- Sc4InGaN6 (space group P2/m): HSE06 lattice constant a 5.509 Å, lattice constant b 3.179 Å, lattice constant c 7.665 Å, density 5.546 g/cm³, mean distance to the nearest neighbour 2.212 Å, β of the conventional cell 90.05 °